Mo5W4Ta (101) (P4/mmm), film 12.4 angstroms in thickness
functional: HSE06 hybrid DFT
remark: doubtful: it includes the strain energy of another functional's geometry
surface energy: 3.99 J/m2

CoIr2Mo (Amm2), neutral missing Co atom, periodic cell with 32 atoms
functional: DFT (PBEsol)
mean outward shift of the defect site's first shell of neighbours: -0.008 Å
largest shift of a host atom: 0.058 Å

TaMo3Se8 (Imm2), Bi substituting for Mo (site 2 of 2), 1 in 6
functional: r2SCAN+D3(BJ)
substitution energy: 4.78 eV

MoTiW2S8 (P3m1), neutral H in an interstitial position, 48-atom supercell, elemental reference states
functional: r2SCAN+D3(BJ)
formation energy: 0.12 eV